Calculated properties

r2SCAN+rVV10 run on SrCa2Cd3O6 (space group C2/m) finished: ΔHf = -2.26 eV atom⁻¹
RPA@r2SCAN run on Ge1 O6 Te1 Zn1 (space group P312) finished: ΔHf = -1.51 eV atom⁻¹
hybrid DFT (HSE06) run on Ba2 Mg2 Se1 Te3 (space group Pm) (remark: doubtful: it includes the strain energy of another functional's geometry) finished: mixing energy relative to BaMgTe2 and BaMgSe2 in the R3m structure = 8.987 meV/atom
MACE-MPA-0 (machine-learned potential) run on MgScPdCu (space group F-43m) finished: mean atomic volume = 17.0 A^3/atom
SevenNet-l3i5 (machine-learned potential) run on Lu1 O2 Sc1 Y6 (space group Fm-3m) finished: mean atomic volume = 22.8 A^3/atom
hybrid DFT (HSE06) run on Ag1 K1 O2 (space group C2/c) finished: theoretical bandgap energy = 2.96 eV
PET-OMAD-S+D3(BJ) (machine-learned potential) run on K4 Sb2 Zn1 (space group R-3m), -1% equibiaxial strain in (10-10) finished: frequency of the lowest Γ-point optical mode (negative values denote imaginary frequencies) = 19.61 cm^-1
r2SCAN+rVV10 run on Mo1 S6 V2 (space group R-3) finished: bulk modulus K = 50 GPa
BLYP run on double perovskite barium zinc tungstate, +3.6% biaxial (110) strain at constant perpendicular cell length finished: theoretical minimum direct band gap = 2.725 eV
DFT (r2SCAN) run on Y2PtP (space group Amm2), on the lattice of Ca2PtP finished: electron-phonon interaction constant lambda = 0.429, electron mean free path at room temperature = 4.260 nm
LAK run on Ba1 N1 Sn1 Sr2 (space group P4/mmm) finished: mean atomic volume = 31.3 A^3/atom
r2SCAN+rVV10 run on SnGeO4 (space group Cmmm) finished: theoretical minimum direct band gap = 1.825 eV
DFT-LDA run on As1 Ni5 Si1 (space group P4/mmm), uniaxial strain ∥ [001]: +1%, transverse dimensions constant finished: theoretical bandgap energy = 0.00 eV
HSE03 run on Ag1 Ca1 Pd2 Zn2 (space group P-3m1) (remark: without LO-TO splitting) finished: ω_max(Γ) = 190 cm^-1
sX-LDA run on 2H-ScCuO2 (space group P63/mmc), +3.38% shear strain between [0001] and [11-20] finished: theoretical bandgap energy = 4.16 eV [experiment: unstrained ScCuO2 (phase not stated): optical gap = 3.3 eV]
DFT (r2SCAN) run on Bi1 In4 P3 (space group P-43m) (remark: without LO-TO splitting) finished: ω_max(Γ) = 291 cm^-1
Stillinger-Weber (force field) run on Cd4 S3 Se1 Te2 Zn2 (space group C2) (remark: without LO-TO splitting) finished: ω_max(Γ) = 411 cm^-1
DFT-LDA run on Nb1 Ta2 (space group I4/mmm) finished: elastic tensor component C13 = 166.7 GPa, elastic tensor component C33 = 298.4 GPa, elastic tensor component C44 = 51.03 GPa, Poisson's ratio (Voigt–Reuss–Hill average) = 0.376, speed of sound (longitudinal, polycrystalline) = 4.413 km s⁻¹, polycrystalline transverse sound velocity = 1.967 km s⁻¹
optPBE-vdW run on B1 zirconium(III) nitride (remark: without LO-TO splitting) finished: ω_max(Γ) = 476 cm^-1
r2SCAN+SOC run on La1 Mg2 Zn2 (space group I4/mmm) finished: DOS near EF (about ±0.2 eV) = 0.778 states/eV per atom
hybrid DFT (HSE06) run on magnetite (triiron tetraoxide) (space group Fd-3m), at p = 10 GPa finished: theoretical bandgap energy = 0.00 eV
rMS-RPBEl run on Ag3 Pd1 (space group Pm-3m) finished: mean magnitude of the group velocity on the Fermi surface = 8.934 10⁵ m/s
hybrid DFT (HSE06) run on NbRu2Ga (space group Fm-3m), on the lattice of VRu2Ga (remark: without LO-TO splitting) finished: ω_max(Γ) = 294 cm^-1
r2SCAN+D3(BJ) run on Br1 Te1 Y1 (space group Pmmn) finished: CBM effective mass = 1.08 m_e